DFT results

Within SCAN, ZnPdCa2P2 [P-6m2, #187] is found to have a density of states within about 0.2 eV of the Fermi energy of 0.376 states/eV per atom. Within MACE-MPA-0 (machine-learned potential), Zr3CuZn2 [P4mm] is found to have a cell volume per atom of 18.3 Å^3/atom. Within PBEsol, Rb2I2Br3Cl [R3m] is found to have a mean clamped-ion dielectric constant of 3.827, a directionally averaged long-wavelength refractive index of 1.956 and a ne − no of 0.603. GaV [Cmcm, #63] (keeping the TaGa lattice) was studied in PBEsol, where its lowest zone-center optical phonon frequency (negative if imaginary) equals 52.08 cm^-1. ordered Mg0.6Hg0.4Se [R3m, #160] was studied in r²SCAN, where its effective mass of electrons equals 0.10 m0. Within SOGGA, Sc3GaN4 [C2/m] is found to have a cell volume per atom of 10.7 Å^3/atom. Within PET-OMAD-S (machine-learned potential), Lu2La4O9 [P3m1, #156] (remark: doubtful: it relaxed to a cell whose proportions differ from the given one's by over 8%) is found to have a cell volume per atom of 14.9 Å^3/atom. Within PET-OMAD-S (machine-learned potential), In2CaBaN2 [Imma, #74] (keeping the BaSrIn2N2 lattice) (remark: without LO-TO splitting) is found to have a highest Γ-point phonon frequency of 573 cm^-1. Ge5SSe3Te [R3m, #160] was studied in r²SCAN, where its cell volume per atom equals 24.1 Å^3/atom. defect chalcopyrite Al2CdTe4 was studied in PBEsol (remark: without LO-TO splitting), where its highest Γ-point phonon frequency equals 327 cm^-1. SnCuCoTi [F-43m, #216] was studied in r²SCAN, where its E_f equals -0.21 eV/atom. Ga3In2As4Sb [I-4m2, #119] was studied in PBEsol, where its cell volume per atom equals 25.9 Å^3/atom. Within PBEsol, AlMn3Cr2 [P4/mmm, #123] (under 10 GPa) is found to have a calculated bandgap of 0.00 eV. TaNbAsBi [Pc, #7] was studied in r²SCAN, where its lowest zone-center optical phonon frequency (negative if imaginary) equals 65.71 cm^-1. ZnCd2MgO4 [Cm, #8] was studied in PBEsol+D3(BJ), where its E_f equals -1.55 eV/atom. ordered Mg0.75Hg0.25Te [P-43m, #215] (+3% uniaxial strain parallel to [001]) was studied in HSE06, where its calculated min. direct gap equals 1.891 eV, its elastic strain energy equals 2.374 meV per atom and its uniaxial stress (+ tensile, − compressive) equals 0.775 GPa. InSn3Au2 [P-6m2, #187] was studied in SOGGA, where its E_f equals -0.07 eV/atom. Within HSE06, MnRhPtAl [F-43m] is found to have a density of states within about 0.2 eV of the Fermi energy of 0.205 states/eV per atom, a spin polarisation near the Fermi level of 64.23 % and a maximum local spin moment of 4.231 μ_B. AgYPbS2Se [Cmcm, #63] was studied in CAM-B3LYP, where its lowest zone-center optical phonon frequency (negative if imaginary) equals -53.19 cm^-1. Sn3NbS8 [P-3m1, #164] (under 2 GPa) was studied in HISS, where its calculated bandgap equals 0.00 eV. Within PBEsol, CaBaPH [P63mc, #186] is found to have a ΘD (elastic) of 256.3 K. Within r²SCAN+SOC, GaZnScMg [Pmmm, #47] is found to have a density of states within about 0.2 eV of the Fermi energy of 0.337 states/eV per atom and a Fermi velocity averaged over the Fermi surface of 7.146 10⁵ m/s. Mn3FeB2 [Fmm2, #42] ((001)-plane biaxial strain: +1%) was studied in PET-OMat-S (machine-learned potential) (remark: without LO-TO splitting), where its highest Γ-point phonon frequency equals 591 cm^-1. InLiNa2Cl6 [R3, #146] was studied in PBEsol, where its static dielectric constant κ equals 6.3.